Calculated properties

formula  space group  theory  r.m.s. amplitude of vibration of cobalt parallel to the a axis at 298 K [Å]  rms displacement of Co along the b axis at 298 K [Å]  u_rms of Co along c at 298 K [Å]  r.m.s. amplitude of vibration of chromium parallel to the a axis at 298 K [Å]  rms displacement of Cr along the b axis at 298 K [Å]  u_rms of Cr along c at 298 K [Å]
CoCrSe₂  Pmm2, orthorhombic  r²SCAN+rVV10  0.088  0.087  0.127  0.085  0.085  0.125